atomic O adlayer on Al/Ir-terminated IrAl(110), 1.02 nm² cell / rev-vdW-DF2 / work function of the adsorbate-covered surface at 1.0 per nm²: 5.27 eV / Bader net charge per adsorbed species (mean) at 1.0/nm²: -1.44 e / work function of the adsorbate-covered surface at 3.9 per nm²: 5.46 eV / Bader net charge per adsorbed species (mean) at 3.9/nm²: -1.45 e / work function of the adsorbate-covered surface at 5.9 per nm²: 5.69 eV / Bader net charge per adsorbed species (mean) at 5.9/nm²: -1.43 e
an adlayer of atomic C on Sc/Si-terminated ScSi(010) (axes c < a < b), 1.16 nm² cell / rev-vdW-DF2 (remark: the surface itself rearranges; may be far too high, as forms that rebuild the surface were set aside) / work function of the adsorbate-covered surface at 10.3 per nm²: 3.23 eV / Bader net charge per adsorbed species (mean) at 10.3/nm²: -2.33 e